| compound | symmetry | case | method | remark | result |
|---|---|---|---|---|---|
| Cl2 Si1 Tb2 | P-3m1 | silicon-on-chlorine antisite (SiCl), Δμ at the growth limit of lowest defect ΔHf | r2SCAN+rVV10 with HSE06 band edges | further charges may be stable | formation energy (charge +3, Fermi level at VBM) 1.79 eV; formation energy (charge +2, Fermi level at VBM) 1.91 eV; formation energy (charge +1, Fermi level at VBM) 2.06 eV; formation energy (charge 0, Fermi level at VBM) 2.24 eV |
| H-type La2Si2O7 | - | substitutional nitrogen on the oxygen site (NO), most favourable growth environment for this defect, position 2i, (x, y, z) = (0.3, 0.9, 0.98) | r2SCAN with HSE06 band edges | - | formation energy ΔEf with the Fermi level at the center of the bandgap 0.90 eV |
| Cr1 Cu1 Ni4 | P4/mmm | - | r2SCAN+SOC | - | orbital contribution to the Cr magnetic moment with spins oriented along the c axis -0.006 Bohr magnetons; Cr orbital moment for magnetization along the a axis 0.002 Bohr magnetons |
| Li1 O5 Te1 V1 | P2_12_12_1 | substitutional molybdenum on the vanadium site (Mo_V) | r2SCAN with HSE06 band edges | further charges may be stable | emission peak energy for radiative hole capture in charge state 0 1.63 eV |
| Fe5 Ir2 Ni5 | C2/m | - | r2SCAN+SOC | - | m_orb(Ir) for M ∥ [0.35 0 1] 0.063 Bohr magnetons; μ_orb of Ir (spins ∥ b) 0.075 Bohr magnetons |
| CsGaS2-mC16 | C2/c | electrons | HSE06+SOC | - | S at carrier concentration 1e+20 cm⁻³ and T = 600 K -274 uV/K |
| clinoenstatite (MgSiO3) | - | substitutional nickel on the magnesium site (NiMg), site 4e, (x, y, z) = (0.25, 0.65, 0.47), μ limit with the lowest defect E_form | r2SCAN with HSE06 band edges | further charges may be stable | formation energy ΔEf with the Fermi level at the center of the bandgap 0.13 eV |
| Fe2 Nb2 Ta3 | I4/mmm | - | r2SCAN+SOC | - | orbital contribution to the Nb magnetic moment with spins oriented along the c axis -0.010 Bohr magnetons; Nb orbital moment for magnetization along the a axis -0.005 Bohr magnetons |
| Fe1 Ni2 O6 Rh1 | R3 | - | r2SCAN+U | - | root mean square atomic displacement (O, ∥ c, 298 K) 0.073 angstrom; u_rms,⊥c(O, 298 K) 0.069 angstrom |
| P1 Y2 | R-3m | - | r2SCAN+rVV10 | - | density of states at the Fermi energy 0.55 per eV per atom; bare linear specific-heat coefficient γb 3.90 mJ/(mol K²) |
| Cs3 Ho3 S8 U1 | R-3m | - | r2SCAN+rVV10 | 4f levels left out | ΔHf (incl. SOC) -2.104 eV atom⁻¹ |
| Au1 Ga5 Ti6 | Immm | 197Au Mössbauer spectrum | r2SCAN | - | Au quadrupole splitting -2.55 mm/s; electric field gradient Vzz at Au -24.0 ×10²¹ V/m²; η of the EFG at Au 0.09 |
| Pnma GeSe(001) on C2/c BiVO4(010) | - | - | r2SCAN+rVV10 with HSE06 band edges | this method missed its lab check | CBM of GeSe relative to BiVO4 0.77 eV |
| vacancy-ordered double perovskite K2PtBr6 | - | - | HSE06+SOC | - | undoped thermopower S at 900 K with relaxation time inversely proportional to the DOS -1047 uV/K |
| Ir1 Ru1 V2 | P2_1/m | - | r2SCAN | - | universal elastic anisotropy index 0.24 |
| As4 Au1 | P2_1/c | - | r2SCAN | - | electric field gradient Vzz at Au 11.5 ×10²¹ V/m²; η of the EFG at Au 0.90; Au NQCC (absolute value) 152 MHz; highest nuclear quadrupole resonance frequency of gold 85.7 MHz |
| amorphous Co61Cr26Zr13 alloy | - | - | r2SCAN | a learned potential made the glass | mean coordination by solid-angle shells 12.390; mean bond length by solid-angle shells 2.646 Å |
| Cmcm ScGe2(021) on Cc BiScO3(010) | - | - | r2SCAN+rVV10 | - | interface dipole potential step ΔV 1.17 eV |
| Pt2CuGa3 | R-3c | - | r2SCAN | - | electric field gradient Vzz at Pt -27.8 ×10²¹ V/m²; η of the EFG at Pt 0.00 |
| K1 O5 P1 Sn1 | Pna2_1 | substitutional chlorine on the oxygen site (ClO), 4a site, fractional coordinates 0.24, 0.54, 0.68, growth limit where the defect forms most readily | r2SCAN with HSE06 band edges | - | formation energy ΔEf with the Fermi level at the center of the bandgap 0.76 eV |
| F2 O3 W1 Zn1 | Cmcm | tungsten-on-zinc antisite (WZn), Δμ at the growth limit of lowest defect ΔHf | r2SCAN with HSE06 band edges | further charges may be stable | formation energy (charge +4, Fermi level at VBM) -12.16 eV; formation energy (charge +3, Fermi level at VBM) -9.18 eV; formation energy (charge +2, Fermi level at VBM) -5.56 eV; formation energy (charge +1, Fermi level at VBM) -1.70 eV |
| Au2 La3 Pt7 | R-3m | 197Au Mössbauer spectrum | r2SCAN | - | Au quadrupole splitting -2.84 mm/s; electric field gradient Vzz at Au -26.8 ×10²¹ V/m²; η of the EFG at Au 0.00 |
| Cmcm Zr3AlN(010) on Cmc21 Sr2Nb2O7(010) | - | - | r2SCAN+rVV10 with HSE06 band edges | this method failed a lab check: a barrier's change between two metals on one substrate | electron Schottky barrier 0.01 eV |
| C1 Cr1 Ge1 V1 | P-3m1 | - | r2SCAN+SOC | - | orbital contribution to the Cr magnetic moment with spins oriented along the c axis -0.011 Bohr magnetons; Cr orbital moment for magnetization along the a axis -0.009 Bohr magnetons |